DFT results

Calculations on $\mathrm{Pb_{Sn}}$ in Ti$_{2}$ZnSn (P4/mmm, tetragonal) (1 of 8 replaced) with r²SCAN yield a substitutional energy of 0.75 eV.

Calculations on $\mathrm{Pb_{Ta}}$ (site 2 of 3) in ZrTaC$_{2}$ (P3m1, trigonal) (1 of 9 replaced) with HSE06 yield a substitutional energy of 8.30 eV.

With PBEsol, we obtain for $\mathrm{Fe_{V}}$ (site 2 of 2) in NbV$_{4}$B$_{6}$ (Cmmm, orthorhombic) (1 of 16 replaced) a substitutional energy of 1.53 eV.

Calculations on $\mathrm{Sn_{As}}$ (site 3 of 6) in In$_{2}$GaAs$_{3}$ (Pm, monoclinic) (1 of 12 replaced) with r2SCAN+SOC (remark: doubtful: it includes the strain energy of another functional's geometry) yield a substitutional energy of 1.66 eV.

With BEEF-vdW, we obtain for Ge substituting for Ga in BaZn3Ga4 (P4/mmm) (1 in 16) (remark: doubtful: it includes the strain energy of another functional's geometry) a substitutional energy of 0.10 eV.

Calculations on $\mathrm{In_{Mg}}$ in MgYCu (Pbcm, orthorhombic) (1 of 8 replaced) with AM05 (remark: doubtful: it includes the strain energy of another functional's geometry) yield a substitutional energy of -0.81 eV.

Calculations on $\mathrm{Pd_{Au}}$ in Au$_{2}$Zn$_{3}$ (P$\bar{3}$m1, trigonal) (1 of 18 replaced) with MACE-MPA-0 (machine-learned potential) yield a substitutional energy of -0.50 eV.

Calculations on $\mathrm{Se_{W}}$ in WAlO$_{4}$ (C2/m, monoclinic) (1 of 6 replaced) with HSE06 yield a substitutional energy of 5.78 eV.

With r²SCAN, we obtain for $\mathrm{S_{P}}$ in BaPd$_{2}$P$_{4}$ (I4/mmm, tetragonal) (1 of 16 replaced) a substitutional energy of 0.48 eV.

With PET-OMat-S (machine-learned potential), we obtain for $\mathrm{Mn_{Bi}}$ (11-fold site) in Au$_{4}$AgIn$_{3}$Bi$_{2}$ (P3m1, trigonal) (1 of 6 replaced) a substitutional energy of 0.17 eV.

Calculations on a vanadium-for-Hf substitution (next to 5 Hf, 4 Rh and 4 Zr) in ordered Hf$_{1.5}$Zr$_{0.5}$Rh (P4mm, tetragonal) (1 of 12 replaced) with HSE06 yield a substitutional energy of 1.00 eV.

With r2SCAN+D3(BJ)-ATM, we obtain for $\mathrm{I_{S}}$ (site 1 of 2) in 4Hb-TaS$_{2}$ (1 of 24 replaced) a substitutional energy of 1.10 eV.

Calculations on Au substituting for Cu (6-fold site) in Ni3Cu3S8 (R-3m) (1 in 6) with MACE-MPA-0 (machine-learned potential) yield a substitutional energy of 0.67 eV.

With MACE-MPA-0 (machine-learned potential), we obtain for Rb substituting for Ba (site 1 of 2) in Ba2PtCu (R3m) (1 in 14) a substitutional energy of 0.91 eV.

With PBEsol, we obtain for Zn substituting for Ga (next to 1 Fe and 10 Ga) in MnFeGa12 (Amm2) (1 in 24) (remark: doubtful: the cells may differ in a second way, such as a distortion that only some of them made, so their differences needn't come from the stated change) a substitutional energy of -0.25 eV.

Calculations on $\mathrm{W_{Cu}}$ (next to 4 Al and 4 Cu) in D03 Cu$_{3}$Al (1 of 24 replaced) with PBEsol yield a substitutional energy of 1.90 eV.

With r2SCAN+D3(BJ), we obtain for Se substituting for S (site 3 of 6) in Bi3InS6 (Cm) (1 in 18) a substitutional energy of 0.09 eV.

With vdW-DF3-opt2, we obtain for $\mathrm{Ta_{In}}$ in CdIn$_{2}$O$_{4}$ (I4$_{1}$/amd, tetragonal) (1 of 8 replaced) (remark: doubtful) a substitutional energy of -2.28 eV.

With rVV10, we obtain for $\mathrm{Cl_{S}}$ (next to 1 Hf and 2 Ta) in HfTa$_{2}$Pt$_{2}$S$_{10}$ (P$\bar{1}$, triclinic) (1 of 20 replaced) a substitutional energy of -0.23 eV.

Calculations on $\mathrm{Ga_{Sn}}$ in D019 Ti$_{3}$Sn (1 of 6 replaced) with r2SCAN+D3(BJ)-ATM yield a substitutional energy of 0.01 eV.

With N12, we obtain for $\mathrm{Br_{I}}$ (site 2 of 4) in MoI$_{3}$ (Pmmn, orthorhombic) (1 of 24 replaced) (remark: doubtful: it includes the strain energy of another functional's geometry) a substitutional energy of -0.41 eV.

With r2SCAN+SOC, we obtain for $\mathrm{Zn_{Cu}}$ in Pt$_{3}$CuAl$_{2}$ (P4/mmm, tetragonal) (1 of 4 replaced) a substitutional energy of -0.58 eV.

With rev-vdW-DF2, we obtain for $\mathrm{N_{S}}$ in HfSTe (P2$_{1}$/m, monoclinic) (1 of 8 replaced) a substitutional energy of 0.34 eV.

Calculations on $\mathrm{Sn_{Al}}$ (next to 4 As) in Al$_{3}$As$_{2}$Sb (Pmn2$_{1}$, orthorhombic) (1 of 12 replaced) with optB88-vdW (remark: doubtful: it includes the strain energy of another functional's geometry) yield a substitutional energy of 1.65 eV.

With HSE06, we obtain for $\mathrm{Sr_{Pb}}$ in NaAuPbTe$_{2}$ (P$\bar{1}$, triclinic) (1 of 6 replaced) (remark: doubtful: it includes the strain energy of another functional's geometry) a substitutional energy of -2.91 eV.

Calculations on Sb substituting for Mg in MgLaCuP2 (P3m1) (1 in 6) with HSE06 (remark: doubtful: it includes the strain energy of another functional's geometry) yield a substitutional energy of 3.36 eV.

Calculations on Cd substituting for Bi (site 4 of 4) in Bi4STe5 (P1) (1 in 12) with r2SCAN+D3(BJ) yield a substitutional energy of 0.35 eV.

Calculations on $\mathrm{Co_{Pt}}$ (next to 5 Pt, 8 Sc and 1 Zn) in Sc$_{5}$Pt$_{4}$Zn (P4/mmm, tetragonal) (1 of 16 replaced) with PBEsol yield a substitutional energy of 1.78 eV.

With PET-OMAD-S (machine-learned potential), we obtain for Ca substituting for In in rock-salt InP (Fm-3m) (1 in 16) a substitutional energy of -1.67 eV.

With AM05, we obtain for $\mathrm{Cd_{Al}}$ in CaCu$_{2}$AlS$_{4}$ (I$\bar{4}$2m, tetragonal) (1 of 4 replaced) (remark: doubtful: it includes the strain energy of another functional's geometry) a substitutional energy of 2.24 eV.

With PBEsol, we obtain for Au substituting for Cu in SrCuGe (P213) (1 in 8) a substitutional energy of -0.71 eV.

With GAM, we obtain for $\mathrm{Sn_{In}}$ (9-fold site) in AgIn$_{5}$ (I4/mcm, tetragonal) (1 of 20 replaced) (remark: doubtful: it includes the strain energy of another functional's geometry) a substitutional energy of -0.21 eV.